derived from HSE06, and from the study of a defect (r2SCAN, against HSE06's band edges, with one trapped carrier's self-interaction removed), and from the study of a defect (r2SCAN, against HSE06's band edges) gives interstitial H in P3O6N (P-62c) a formation energy of H⁺ with the Fermi level at the H donor level of 1.35 eV.